First-principles data

According to r²SCAN, TlCoNbS3 (P21/m) has a Vzz(Nb) of -5.73 ×10²¹ V/m², a quadrupole asymmetry parameter for niobium of 0.39, a magnitude of the Nb quadrupole coupling constant of 44.3 MHz and a highest ν_NQR(Nb) of 7.30 MHz.
At the r²SCAN level, SrCo3Si2 (P6/mmm) shows a Vzz(Sr) of 11.4 ×10²¹ V/m², a quadrupole asymmetry parameter for strontium of 0.00, a magnitude of the Sr quadrupole coupling constant of 84.3 MHz, a highest ν_NQR(Sr) of 14.1 MHz, a Vzz(Co) of -3.50 ×10²¹ V/m² and a quadrupole asymmetry parameter for cobalt of 0.01.
At the r2SCAN+U+rVV10 level, Fe2RhCl8 (Cm) shows a Vzz(Rh) of 0.92 ×10²¹ V/m² and a quadrupole asymmetry parameter for rhodium of 0.10.
According to r2SCAN+rVV10, Cu2InGaTe4 (I-4) has a Vzz(In) of -0.43 ×10²¹ V/m², a quadrupole asymmetry parameter for indium of 0.00, a magnitude of the In quadrupole coupling constant of 8.04 MHz, a highest ν_NQR(In) of 1.34 MHz, a Vzz(Ga) of 0.49 ×10²¹ V/m² and a quadrupole asymmetry parameter for gallium of 0.00.
At the r²SCAN level, PuAgSn (P63/mmc) shows a Vzz(Ag) of 3.64 ×10²¹ V/m², a quadrupole asymmetry parameter for silver of 0.00, a Vzz(Sn) of 11.3 ×10²¹ V/m² and a quadrupole asymmetry parameter for tin of 0.00.
According to r2SCAN+rVV10, C13H14BrNO (P-1) has a Vzz(O) of -14.9 ×10²¹ V/m², a quadrupole asymmetry parameter for oxygen of 0.33, a magnitude of the O quadrupole coupling constant of 9.23 MHz, a highest ν_NQR(O) of 2.71 MHz, a Vzz(N) of -5.52 ×10²¹ V/m² and a quadrupole asymmetry parameter for nitrogen of 0.61.
According to r²SCAN, Ta3Nb4W (P4/mmm) has a Vzz(Nb) of 1.69 ×10²¹ V/m², a quadrupole asymmetry parameter for niobium of 0.98, a magnitude of the Nb quadrupole coupling constant of 13.1 MHz, a highest ν_NQR(Nb) of 2.00 MHz, a Vzz(W) of -1.02 ×10²¹ V/m² and a quadrupole asymmetry parameter for tungsten of 0.00.
According to r²SCAN, Fe6ZnGe6 (P6/mmm) has a Vzz(Fe) of -4.50 ×10²¹ V/m², a quadrupole asymmetry parameter for iron of 0.07, a Vzz(Zn) of -2.61 ×10²¹ V/m², a quadrupole asymmetry parameter for zinc of 0.00, a magnitude of the Zn quadrupole coupling constant of 7.69 MHz and a highest ν_NQR(Zn) of 2.31 MHz.
According to r2SCAN+U, Ba2CaMnFe2F14 (C2/c) has a Vzz(Ba) of 6.16 ×10²¹ V/m², a quadrupole asymmetry parameter for barium of 0.38, a magnitude of the Ba quadrupole coupling constant of 35.1 MHz, a highest ν_NQR(Ba) of 18.0 MHz, a Vzz(Ca) of 3.08 ×10²¹ V/m² and a quadrupole asymmetry parameter for calcium of 0.97.
According to r2SCAN+rVV10, Na2ZrI6 (R-3) has a Vzz(Na) of 0.042 ×10²¹ V/m², a quadrupole asymmetry parameter for sodium of 0.00, a magnitude of the Na quadrupole coupling constant of 0.105 MHz, a highest ν_NQR(Na) of 0.052 MHz, a Vzz(Zr) of -0.77 ×10²¹ V/m² and a quadrupole asymmetry parameter for zirconium of 0.00.
At the r²SCAN level, Pd4Pt3Cu2 (C2/m) shows a Vzz(Cu) of -1.24 ×10²¹ V/m², a quadrupole asymmetry parameter for copper of 0.55, a magnitude of the Cu quadrupole coupling constant of 6.59 MHz and a highest ν_NQR(Cu) of 3.46 MHz.
According to r²SCAN, LiZn13 (Fm-3c) has a Vzz(Li) of 0.00 ×10²¹ V/m².
At the r2SCAN+rVV10 level, VSe4Br (C2/c) shows a Vzz(V) of 4.89 ×10²¹ V/m², a quadrupole asymmetry parameter for vanadium of 0.31, a magnitude of the V quadrupole coupling constant of 6.15 MHz, a highest ν_NQR(V) of 1.30 MHz, a Vzz(Br) of -20.0 ×10²¹ V/m² and a quadrupole asymmetry parameter for bromine of 0.16.
At the r²SCAN level, Bi2InO4Br (P4/mmm) shows a Vzz(Bi) of -26.6 ×10²¹ V/m², a quadrupole asymmetry parameter for bismuth of 0.00, a magnitude of the Bi quadrupole coupling constant of 272 MHz, a highest ν_NQR(Bi) of 45.3 MHz, a Vzz(In) of -0.50 ×10²¹ V/m² and a quadrupole asymmetry parameter for indium of 0.00.
At the r2SCAN+rVV10 level, C7H9NO3 (P21/c) shows a Vzz(N) of 1.14 ×10²¹ V/m², a quadrupole asymmetry parameter for nitrogen of 0.42, a magnitude of the N quadrupole coupling constant of 0.562 MHz and a highest ν_NQR(N) of 0.480 MHz.
At the r²SCAN level, SrLaAgSi3 (Fmmm) shows a Vzz(Sr) of -1.20 ×10²¹ V/m², a quadrupole asymmetry parameter for strontium of 0.45, a magnitude of the Sr quadrupole coupling constant of 8.87 MHz, a highest ν_NQR(Sr) of 1.45 MHz, a Vzz(La) of -1.39 ×10²¹ V/m² and a quadrupole asymmetry parameter for lanthanum of 0.50.
According to r²SCAN, Ir2SnSi2 (I4/mmm) has a Vzz(Sn) of 8.22 ×10²¹ V/m², a quadrupole asymmetry parameter for tin of 0.00, a Vzz(Si) of -2.03 ×10²¹ V/m² and a quadrupole asymmetry parameter for silicon of 0.00.
According to r2SCAN+rVV10, NH4Al(BH4)4 (Fddd) has a Vzz(N) of -0.025 ×10²¹ V/m², a quadrupole asymmetry parameter for nitrogen of 0.70, a magnitude of the N quadrupole coupling constant of 0.012 MHz, a highest ν_NQR(N) of 0.011 MHz, a Vzz(Al) of 1.39 ×10²¹ V/m² and a quadrupole asymmetry parameter for aluminum of 0.03.
At the r²SCAN level, ZnRh3O6 (Cmmm) shows a Vzz(Zn) of 12.0 ×10²¹ V/m², a quadrupole asymmetry parameter for zinc of 0.05, a magnitude of the Zn quadrupole coupling constant of 35.4 MHz and a highest ν_NQR(Zn) of 10.6 MHz.
At the r2SCAN+U level, Cs2PaNp3O12 (P-1) shows a Vzz(Cs) of 0.44 ×10²¹ V/m², a quadrupole asymmetry parameter for cesium of 0.92, a magnitude of the Cs quadrupole coupling constant of 0.037 MHz and a highest ν_NQR(Cs) of 0.007 MHz.
At the r2SCAN+rVV10 level, K2LaP2S7 (P21/c) shows a Vzz(La) of -8.51 ×10²¹ V/m², a quadrupole asymmetry parameter for lanthanum of 0.75, a magnitude of the La quadrupole coupling constant of 42.4 MHz and a highest ν_NQR(La) of 8.54 MHz.
According to r²SCAN, Pb3ZrTi2O9 (Cm) has a Vzz(Zr) of 5.22 ×10²¹ V/m², a quadrupole asymmetry parameter for zirconium of 0.18, a magnitude of the Zr quadrupole coupling constant of 22.2 MHz and a highest ν_NQR(Zr) of 6.62 MHz.
According to r2SCAN+rVV10, SnF4 (Cmmm) has a Vzz(Sn) of -23.3 ×10²¹ V/m² and a quadrupole asymmetry parameter for tin of 0.89.
At the r²SCAN level, ordered In1.5Ga3.5Sn (P2/m) shows a Vzz(Sn) of -3.70 ×10²¹ V/m² and a quadrupole asymmetry parameter for tin of 0.37.